Simulation summary

crystal; system; method; remark; stable charge with the Fermi level at the VBM of GaAs [e]; stable charge with the Fermi level at the CBM of GaAs [e]
H interstitial near where HfO2 meets the (110) face of GaAs; 1.7 Å into the amorphous HfO2 from interface 2, the lower (110) face of GaAs against HfO2, bonded to 1 O at charge +1, bonded to 1 Ga + 1 Hf at charge -1; r²SCAN; "one site in one model; shallow levels aren't counted; its depth differs with its charge"; 1; -1